Computed values

## tetragonal Ti4Ni4In2BiSb [I-4], under biaxial strain of -0.5% in the (001) plane
HSEsol results
calculated band gap E_g: 0.58 eV

## cubic Y3ZrO [Pm-3m]
SevenNet-l3i5 (machine-learned potential) results
longitudinal wave velocity of the polycrystalline aggregate: 4.720 km/s
shear sound speed (polycrystalline): 2.227 km/s
Debye temperature derived from elastic moduli: 265.4 K